Q: What does r2SCAN+rVV10 give for cubic Pd13Te3(100) grown on cubic ScN(100)?
A: The minimum atom–atom distance between film and substrate is 2.06 Å and the interface dipole is 1.27 eV.

Task: estimate the r2SCAN+rVV10 result for chalcopyrite CuBS2(103) grown on rhombohedral CaCO3(0001).
Answer: work of separation W_sep 0.82 J/m², minimum atom–atom distance between film and substrate 1.45 Å and interface dipole 1.77 eV

Q: What does r2SCAN give for the Ru/Si(111) contact?
A: The interfacial energy γ is -0.34 J/m².

Task: estimate the r2SCAN with hybrid band edges result for a-Nb0.8Sn0.2O2.4 deposited on GaN (remark: a learned potential made the glass).
Answer: hole tunneling barrier 1.47 eV

Task: estimate the r2SCAN+rVV10 with HSE06 band edges result for cubic MgAu(110) on top of cubic CdTe(110) (remark: this method failed a lab check: a barrier's change between two metals on one substrate).
Answer: φ_Bn 0.29 eV and φ_Bp 1.00 eV

Task: estimate the r2SCAN+rVV10 result for P42/mnm GeO2(100) on I4/mmm PbF4(001).
Answer: work of separation W_sep 0.65 J/m², minimum atom–atom distance between film and substrate 1.90 Å and interface dipole -1.45 eV

Task: estimate the r2SCAN+rVV10 with HSE06 band edges result for PdS2 on WSe2.
Answer: electron barrier from WSe2 into PdS2 -0.461 eV

Task: estimate the r2SCAN+rVV10 result for P4/nmm Ta2Se(001) on F-43m InAs(110).
Answer: minimum atom–atom distance between film and substrate 3.39 Å and interface dipole -0.38 eV

Task: estimate the r2SCAN result for crystalline TaTl on a-HfO2, interfacial oxygen 2 nm⁻² (remark: a learned potential made the glass; this method failed its lab check).
Answer: metal gate effective work function 3.967 eV

Task: estimate the a dielectric-dependent hybrid + SOC result for the SrZrO3–CaHfO3 heterointerface, strained to CaHfO3 (001) (remark: this method failed a lab check: barrier for electrons).
Answer: electron barrier from SrZrO3 into CaHfO3 0.919 eV

Task: estimate the r2SCAN with hybrid band edges result for amorphous Al0.8Y0.2O1.5 on GaSb (remark: a learned potential made the glass; this method failed its lab check).
Answer: electron tunneling barrier 2.418 eV and hole tunneling barrier 3.958 eV

Task: estimate the r2SCAN with hybrid band edges result for a-Hf0.7Tb0.3O1.85 deposited on GaN (remark: a learned potential made the glass; 4f levels left out).
Answer: hole tunneling barrier 1.134 eV

Q: What does r2SCAN+rVV10 give for Ni(111) on a N-terminated ε-Fe2N-structured Ta2N(−12−11) substrate?
A: The interfacial distance is 1.22 Å.

Task: estimate the r2SCAN result for (110)-oriented WSi2 contact on (001)-oriented silicon, with selenium substituted for silicon at the interface (1.12×10¹⁴ per cm²) (remark: an idealized interface; this method failed its lab check).
Answer: electron barrier change due to interface doping, Φ_Bn(doped) − Φ_Bn(clean) -0.08 eV

Task: estimate the r2SCAN with HSE06 band edges result for the Ca5Si3/SiGe(110) contact.
Answer: φ_Bn 0.74 eV and φ_Bp 0.29 eV

Q: What does r2SCAN give for the Nb4N5/ZnO(0001) contact?
A: The interfacial energy γ is -1.05 J/m².